Calculated properties

4H-SiC, C-Sc pair (C_i–Sc_Si), k configuration on the Si sublattice, M(q = +3) = 0 μ_B, M(q = +2) = 1 μ_B by HISS (remark: the same atoms are lower as another defect; one charge is never the lowest (negative U); an unsure charge correction; such barriers missed their lab check, and real ones can be far lower) → classical hole capture barrier at charge +2 from the configuration coordinate diagram 0.00 eV, Marcus barrier height for hole trapping at the defect with charge +2 0.00 eV
sphalerite-type ZnO with Li and Sc occupying 8.33% and 8.33% of the cation sublattice, respectively, cell and ions relaxed to zero stress, single Zn40Li4Sc4O48 SQS cell by r²SCAN (remark: not checked against measurements) → a-axis lattice parameter 4.563 Å
Ga3AlP4 (P-43m, no. 215), Ta interstitial, alloy with an ordered atomic arrangement by r²SCAN with HSE06 band edges (remark: a lower state may be missing; spin-orbit coupling matters here, and is left out; less sure for a partly filled d or f shell; a charge may not be stable; an unsure finite-size correction) → (4+/2+) CTL above the VBM 0.01 eV, (4+/2+) CTL below the CBM 2.28 eV
corundum (Al2O3), Y-Y pair (Y_Al–Y_Al), most stable geometry for each charge state by HSE06 (remark: not checked against measurements) → Ω_rel for q = +1 with E_F at the valence-band maximum 25.4 Å3, relaxation volume at charge +1, Fermi level at the bottom of the conduction band 33.6 Å3
non-crystalline In–Ga–Zn oxide with [In]:[Ga]:[Zn] = 1:1:4, O atom (bonded to 1 In and 2 Zn; 3.42 Å from the defect) at interstitial H (charge +1; as a hydroxyl; nearest metals Zn at 2.4 Å, Zn at 2.5 Å, Zn at 2.5 Å, Zn at 2.7 Å and In at 3.2 Å) by r²SCAN (remark: such values missed their lab check; a learned potential made the glass) → oxygen-17 quadrupolar coupling C_Q 5.30 MHz, EFG tensor asymmetry 0.56
rutile (TiO2), Ti-site Tc, M_tot = 3 μ_B at q = 0, M_tot = 2 μ_B at q = -1 by r²SCAN (remark: one charge would lose its carrier to a band; depends on the cell's size; the host also self-traps holes; such barriers missed their lab check, and real ones can be far lower) → classical hole capture barrier at charge -1 from the configuration coordinate diagram 0.66 eV
Si–Ge bond cleavage in Si(GeH3)(OH)F-GeH3 (a cluster model of SiGe) by OH⁻ in aqueous solution, with 3 extra explicit water molecules and 1 M etchant, via an associative route by LC-ωPBE-D3(BJ)/SMD//B3LYP-D4 (remark: this method missed its lab check; ωB97M-V's barriers for Ge and SiGe are far above those from measured etch rates) → maximum Gibbs energy rise from the reactants or any minimum to a later transition state at 25 °C 41.9 kJ mol⁻¹, base-10 logarithm of the per-bond Eyring rate in s⁻¹ at 25 °C and an etchant concentration of 1 mol L⁻¹ 5.5
second transition state in the aqueous cleavage of the Si-C bond of SiF3-CH2OH (a cluster model of a low-k film, as made or after a plasma) by F⁻, 3 further explicit waters, etchant at 1 mol/L, associative path; at this point: Si-O forms by B3LYP-D4/C-PCM → Si–C(leaving group) distance 1.905 Å, magnitude of the unstable-mode frequency 65 cm-1, interatomic distance r(Si-O) for the developing bond 2.772 Å, angle θ between the incipient bond and the bond to the leaving group (LG) 79 degrees
rhombohedral Bi2Te3, Te-site H, occupying the 6c position, with site-to-neighbor distances to 3 Bi and 2 Te averaging 3.36 Å by DD-RSH-CAM (remark: a charge may not be stable; this method missed its lab check) → highest thermodynamically stable charge state 1 e, lowest stable charge state q -3 e
HfO2 (Pca21), Y on Hf's site next to interstitial H, charge -2, C1 symmetry, local vibrational mode: the 2nd highest of 3 by PBEsol at r²SCAN's lattice → vibrational wavenumber in the harmonic approximation using a cell with 96 sites and a single k point 1221 cm-1
surface reaction Ru(acac)2(CO)2* -> Ru(CH3C(O)CHC(CH2)O)(acac)(CO)2* + H* on the (0001) surface of Ru precovered with 5.0 CH3 per nm², 1.59 nm² cell, acac: acetylacetonate by harmonic transition-state theory on RPBE//rev-vdW-DF2 (remark: any barrier to entering the layer is left out; may be too fast, as any rise to the separated fragments isn't counted) → log10 of the reactive sticking coefficient at 300 °C, neglecting site blocking by the layer -31.1
InP (F-43m, no. 216), Be substituting for In at an undissociated screw dislocation, Burgers vector 1/2⟨110⟩, line along ⟨110⟩, core structure: glide set, reconstructed with a double period, one defect per 16.7 Å of line by HSE06 on r²SCAN geometries (remark: the same calculation in r2SCAN missed its lab check in Si) → dislocation binding energy with the Fermi level at the middle of the band gap, positive if attractive, defect charge -1 in the bulk and +1 at the dislocation core 0.83 eV, defect–dislocation binding energy for q = -1, positive for attraction 0.22 eV
Pt(111) slab with a p(2×2) array of O adatoms in threefold fcc positions (¼ monolayer), C atom (in C5H4N; bonded to H, N and C) of reacted pyridine (split into C5H4N (on O and Pt) and H (on Pt)), adsorbate coverage of 0.94 per nm² by RPBE ΔSCF on r²SCAN+rVV10 geometries (remark: not checked against measurements; other products may be lower) → core-level C 1s binding-energy shift (relative to C bonded to H, N and C in gaseous pyridine, after adding the adsorbate-free surface's work function) -1.04 eV
pristine IrO2(110) surface, etch step SF6(g) → 3 F (each on 1 Ir) + SF3 (on 1 O) (SF6 breaking its S-F bond), surface area of 1.20 nm² per cell by rev-vdW-DF2//r²SCAN+rVV10 (remark: not checked against measurements; a structure isn't fully relaxed; its electronic state is in doubt) → E_a,rev 3.75 eV
Pt(MeCp)Me3 adsorbed on GaN(0001), with NH2 on three in four of the top Ga atoms and NH3 on the rest, molecularly adsorbed at 0.95 per nm² by r²SCAN+rVV10 (remark: the slab has an unscreened polarization field) → net Bader charge of the adsorbate -0.01 e, vacuum level shift ΔE_vac due to adsorption -0.17 eV
non-crystalline In–Ga–Zn oxide with [In]:[Ga]:[Zn] = 2:1:2, O atom (bonded to 1 In, 1 Ga and 1 Zn; 2.68 Å from the defect) at an O vacancy holding two H (charge +2; as one H on metal and a hydroxyl; the missing O was bonded to 1 In, 1 Ga and 1 Zn; nearest metals Ga at 1.7 Å, In at 2.3 Å, Zn at 2.4 Å, In at 3.3 Å and Zn at 3.4 Å) by HSE06 on r²SCAN geometries (remark: such values missed their lab check; a learned potential made the glass) → oxygen-17 quadrupolar coupling C_Q 5.85 MHz